Computed values

O_i near the SiO₂/Si₃N₄ interface, 3.0 Å inside a-SiO₂ from interface 1, Si coordination number 2 (q = 0) and 2 (q = -2) by hybrid DFT (HSE06) (remark: one site in one model; a metastable level; not converged with the cell's size; its depth differs with its charge; this method missed its lab check) => Fermi level above the amorphous Si₃N₄ VBM at which charge states -1 and -2 have equal formation energy 1.58 eV, CTL (-1/-2) depth below the a-Si₃N₄ CBM 2.86 eV, Fermi level above the amorphous SiO₂ VBM at which charge states -1 and -2 have equal formation energy 3.97 eV, CTL (-1/-2) depth below the a-SiO₂ CBM 3.50 eV